Simulation summary

Task: estimate the r2SCAN result for PbSi (No. 194) (remark: doubtful: it includes the strain energy of another functional's geometry).
Answer: formation energy 0.62 eV/atom

Q: What does PBEsol give for a sheet of PtPdS4 (-1.5% biaxial strain in its plane)?
A: The energy relative to the unstrained cell is 5.414 meV/atom and the mean in-plane stress, positive in tension is -1.578 N/m.